Simulation summary

Task: estimate the GW (G0W0@r²SCAN) result for Si2C3 in C2/m.
Answer: calculated Eg 1.60 eV

Task: estimate the MACE-MPA-0 (machine-learned potential) result for Ti4ZrC4 in I4/m.
Answer: GH 142.4 GPa, VRH Young's modulus 349.9 GPa, second-order elastic constant C11 404.8 GPa, second-order elastic constant C12 110.7 GPa, second-order elastic constant C13 108.3 GPa and second-order elastic constant C33 476.3 GPa

Task: estimate the LDA result for PdLaSb in F-43m.
Answer: E_f -1.12 eV atom⁻¹

Task: estimate the HISS result for Sn2PtS3Se3 in P3m1 (+1.2% uniaxial strain along [0001]).
Answer: calculated Eg 1.16 eV

Task: estimate the LDA result for Bi2Te3-type In2Te3 (remark: without LO-TO splitting).
Answer: maximum zone-center phonon frequency (no LO-TO splitting) 146 cm^-1

Task: estimate the PBEsol result for TaRh2Al in P4/mmm (on the lattice of WRh2Al) (remark: without LO-TO splitting).
Answer: maximum zone-center phonon frequency (no LO-TO splitting) 357 cm^-1

Task: estimate the r2SCAN result for Cu2Au in Immm.
Answer: vt (polycrystal) 1.745 km/s and θD from the mean sound velocity 246.0 K

Task: estimate the rVV10 result for HfSe2Br2 in C2/m (remark: doubtful).
Answer: hole effective mass (harmonic mean over directions) 1.295 m_e